First-principles data

Q: What does vdW-DF2 give for ordered W0.5Mo0.5O3 in P4mm?
A: The formation energy is -2.33 eV atom⁻¹.

Q: What does LAK give for Sr2TiFeO6 in Fm-3m (remark: doubtful)?
A: The formation energy is -2.89 eV atom⁻¹.

Q: What does PBE give for Al4PAs2Sb in I-42m?
A: The formation energy is -0.45 eV atom⁻¹.

Q: What does PBE+U give for Mg5Eu9Ni4 in P4/mmm?
A: The formation energy is -0.03 eV atom⁻¹.

Q: What does r2SCAN give for tungstenite (WS2) in P6_3/mmc (remark: doubtful: it includes the strain energy of another functional's geometry)?
A: The formation energy is -0.94 eV atom⁻¹.
In experiments on it, the formation enthalpy is -62 kcal/mol (298 K).

Task: estimate the PBE result for RhNi2Zn2C2 in Pbam.
Answer: formation energy 0.42 eV atom⁻¹

Task: estimate the rev-vdW-DF2 result for ScMnSe3 in C2/m.
Answer: formation energy -0.82 eV atom⁻¹

Q: What does PET-OMat-S (machine-learned potential) give for W3CrN4 in P3m1?
A: The formation energy is -0.25 eV atom⁻¹.